[RPBE//rev-vdW-DF2] surface reaction CH2N_ads → CH2_ads + N_ads on NiAl(110), Al/Ni termination (remark: not checked against measurements): reaction energy (each species adsorbed separately) = 0.87 eV
[HSE06 hybrid DFT] baddeleyite (ZrO2), germanium-on-zirconium substitution, spin state with total moment 1 μB for defect charge -1 and 0 μB for defect charge -2 (remark: one charge is never the lowest (negative U)): transition level above valence band (-1/-2) = 3.50 eV, transition level below conduction band (-1/-2) = 1.79 eV
[HSE06 (partly with r2SCAN force constants) + T-matrix and Boltzmann transport] Ge, lithium substitutional, q = -3, Li relaxed off-site to a vacancy–interstitial-like geometry, no electron–phonon scattering, defect density 1e20 cm⁻³ (remark: the same calculation in r2SCAN missed its lab check on dopants that give free carriers; rough, as its electronic state depends on the k-points; rough, as an atom is too loosely held to be harmonic): mean phonon-defect scattering rate (0.5 THz) = 0.28 ns⁻¹, mean phonon-defect scattering rate (1 THz) = 5.4 ns⁻¹, mean phonon-defect scattering rate (1.5 THz) = 89 ns⁻¹, mean phonon-defect scattering rate (2 THz) = 120 ns⁻¹, mean phonon-defect scattering rate (3 THz) = 120 ns⁻¹, mean phonon-defect scattering rate (4 THz) = 100 ns⁻¹
[a collision-limit estimate on r2SCAN-D4//PBE0-D3(BJ)] the gas-phase reaction Hf(MeCp)2Me(OMe) → Hf(MeCp)Me(OMe) + MeCp (remark: not checked against measurements): log10 of an upper bound on the high-pressure rate constant in s⁻¹ (200 °C) = -18.4, log10 of an upper bound on the high-pressure rate constant in s⁻¹ (300 °C) = -11.4, log10 of an upper bound on the high-pressure rate constant in s⁻¹ (400 °C) = -6.5
[ωB97X-D3(BJ)] gaseous GeMe3(NEtMe), name: (ethylmethylamino)trimethylgermane: largest C-Ge-N angle = 112 degrees
[r2SCAN+rVV10 with its own Born charges and ε∞] rutile TiO2 with 2 Ga_Ti and 1 V_O per 8-f.u. cell, monodomain (001) epilayer, 0% biaxial strain, most stable arrangement identified, sp. gr. Cm, ideal rutile crystal axes a ≤ b, constant-strain conditions at 0 K (remark: this method missed its lab check; functionals disagree on whether it's polar; undoped rutile TiO2 comes out much too soft): static permittivity along a = 283, static permittivity along b = 283, static permittivity along c = 52.0
[r2SCAN+rVV10 on rev-vdW-DF2 geometries] bare monoclinic HfO2(-111), ordered monolayer of the thiol C6H5F9S (R-SH → RS* + H*, R = 1H,1H,2H,2H-perfluorohexyl, H* on a surface anion) (remark: this kind of calculation missed its lab check; at one density or more, protons moved, so the layer isn't quite the equation's product): packing density with the lowest energy per molecule (out of 2.29 and 3.44) = 2.29 molecules/nm²
[HSE06 (partly with r2SCAN force constants) + T-matrix] α-Al2O3 (R-3c), As on O's site, charge -1 (remark: not checked against measurements; the defect's scattering is probably a little low; a weak resonance can come from the cell's size): resonant phonon-scattering frequency = 3.4 THz
[scalar-relativistic ωB97M-V] single gas-phase pair of neutral Tc and W atoms, zero of energy at infinitely separated atoms, lowest electronic state obtained (remark: not checked against measurements; lacks spin-orbit coupling, which matters here): interaction energy (1.8 Å apart) = -1.765 eV, interaction energy (2 Å apart) = -2.941 eV
[HSE06 on r2SCAN+rVV10 geometries] wurtzite-type GaN with scandium substituted on 41.7% of the cation sites, uniform switching path through layered-hexagonal, (0001) film, ε_biax = -2%, one quasirandom Ga28Sc20N48 cell: theoretical band gap (at the transition state) = 3.3 eV
[r2SCAN+rVV10//rev-vdW-DF2] reaction 1/2 [NiCl2]2(g) + 3 SiH3N(CH3)2(g) → NiSi2(s) + 3 CH3NCH2(g) + SiCl2(g) + 6 H2(g) (remark: this method missed its lab check, putting depositions too far uphill): electronic reaction energy = 3.04 eV, reaction free energy with each gas at 1 bar (200 °C) = -1.39 eV, reaction free energy with each gas at 1 bar (300 °C) = -2.16 eV, reaction free energy with each gas at 1 bar (400 °C) = -2.94 eV
[LC-ωPBE-D3(BJ)/SMD//B3LYP-D4] wet-etch step in which HF and H3O⁺ in water jointly break the Si-Ge bond of the SiGe cluster model SiH2(GeH3)-GeH3, 3 additional explicit water molecules, 1 M preassociated etchant, direct pathway without adduct formation (remark: this method missed its lab check; ωB97M-V's barriers for Ge and SiGe are far above those from measured etch rates): Gibbs energy barrier at 25 °C (largest rise from the reactants or any minimum reached first) = 140.3 kJ/mol, log10 of the Eyring rate per bond in s⁻¹ (25 °C, 1 mol/L of preassociated etchant) = -11.8
[B2GP-PLYP-D3(BJ)//ωB97X-D3(BJ)] gas-phase dissociation PHEt → PEt + H (remark: not checked against measurements): bond dissociation energy at 0 K = 3.14 eV
[LC-ωPBE-D3(BJ)/SMD//B3LYP-D4] aq. reaction producing SiH3(OH) + SiF(OH)3 from H2O + SiF(OH)2(OSiH3), 1 M in pure H2O, no dissociation, no explicit solvent waters (remark: checked against only a few measurements): Gibbs energy of reaction at 25 °C = 5.3 kJ/mol
[LAK] inverse perovskite Ba3PbO (Pm-3m), r2SCAN structure (remark: without dispersion, so weakly bound layers or chains may lie too far apart; its Fermi surface is small, so slight doping could change this greatly; it has a gap, or nearly one, in some functional, so may be no metal): ballistic conductance per area (across the (001) plane) = 0.0147 ×10¹⁵ S/m², ballistic conductance per area (across the (110) plane) = 0.0138 ×10¹⁵ S/m², ballistic conductance per area (across the (111) plane) = 0.0142 ×10¹⁵ S/m²
[HSE06+D3(BJ)//r2SCAN+rVV10] Ir_2 supported on non-terminated Si(100) with a p(2×2) buckled-dimer structure, most stable isomer identified, with any surface reaction (remark: the same calculation in r2SCAN+rVV10 missed its lab check; may include a change of the surface itself; an atom lies within the surface; it reacts with the surface, and a lower structure may well be missing; the program warned about an electronic state): binding energy per atom against free atoms (positive if bound) = 6.49 eV
[HSE06 hybrid DFT] wurtzite GaN co-doped with Ca (4.17% of cation sites) and Ti (4.17% of cation sites), zero stress, single Ga44Ca2Ti2N48 SQS, monodomain state (remark: not checked against measurements): piezoelectric constant e33 = 0.85 C/m², piezoelectric constant e31 = -0.39 C/m², piezoelectric constant e15 = -0.28 C/m², piezoelectric constant e31,f of a clamped film = -0.64 C/m²
[PBE0-D3(BJ)//ωB97X-D3(BJ)] gaseous guan, name: the neutral radical of the N,N'-diisopropyl-2-dimethylamidoguanidinato ligand (remark: this method's mean absolute error is over its lab check's limit): adiabatic electron affinity = 1.87 eV
[r2SCAN meta-GGA] rhombohedral AlLaO3 (R-3c), interstitial sodium atom, in the lowest-lying minimum on its diffusion path (remark: rough, as the host's stress is far from linear; not checked against measurements): lowest principal value of the elastic dipole (positive if it expands the crystal) (charge +1, Fermi level at the valence band top) = 13.7 eV, middle principal value of the elastic dipole (positive if it expands the crystal) (charge +1, Fermi level at the valence band top) = 16.7 eV, highest principal value of the elastic dipole (positive if it expands the crystal) (charge +1, Fermi level at the valence band top) = 29.0 eV
[PBEsol ΔSCF on r2SCAN+rVV10 geometries] gaseous tetrakis(ethylmethylamido)hafnium (Hf(NEtMe)4), C atom (bonded to 2 H, N and C; one of 4 alike), single molecule in vacuum (remark: its lab check passed, but lacked some of these elements): core-level C 1s binding energy (from the vacuum level, calibrated to one measured line) = 290.84 eV, core-level C 1s binding-energy shift (relative to C bonded to 4 H in gaseous CH4) = 0.00 eV
[RPBE on r2SCAN+rVV10 geometries] lone rhodium atom on a free-standing one-layer 1T-PtS2 membrane with two S vacancies, one in each face and as near each other as possible (remark: not checked against measurements; the empty opening is metastable): barrier to pass through the sheet from where it lands = 1.79 eV
[HSE06 on r2SCAN geometries] amorphous mixed oxide of indium, gallium and zinc in the atomic proportions 1:3:6, Ga atom (bonded to 4 O; 3.90 Å from the defect) at interstitial H (charge +1; as a hydroxyl; nearest metals Ga at 2.4 Å, Zn at 2.6 Å, Zn at 2.7 Å, Zn at 2.8 Å and Ga at 3.2 Å) (remark: such values missed their lab check; a learned potential made the glass; the sign means little, as η is near 1): quadrupole coupling C_Q of ⁷¹Ga = 9.5 MHz
[rev-vdW-DF2//r2SCAN+rVV10] bulk solid LaF3 (P-3c1), etch reaction LaF3(s) + 2 PMe3(g) → LaF3(PMe3)2(g) (remark: only r2SCAN+rVV10 has a lab check's verdict): overall reaction energy per atom removed = 2.48 eV
[transition-state theory on rev-vdW-DF2//r2SCAN+rVV10] non-crystalline Si3N4 with 4.3 surface NH2 and 4.3 surface NH per square nanometer, reaction CH3O3S* + H* → MeSO3H at a full inhibitor layer of methanesulfonic acid (bound by MeSO3H + NH2* → CH3SO3* + NH3; 3.4 per nm²), supercell area of 1.16 nm² (remark: r2SCAN+rVV10 missed its lab check on layers' densities and losses; a lower path may exist; its edge-sharing tetrahedra may be unusually reactive; one patch of a glass that a learned potential made; the loss may only thin the layer; the slab has a lower form): log10 of the net rate per site in s⁻¹, ignoring competing reactions (150 °C) = -28.3, log10 of the net rate per site in s⁻¹, ignoring competing reactions (250 °C) = -19.4, log10 of the net rate per site in s⁻¹, ignoring competing reactions (350 °C) = -13.4, log10 of the net rate per site in s⁻¹, ignoring competing reactions (450 °C) = -9.1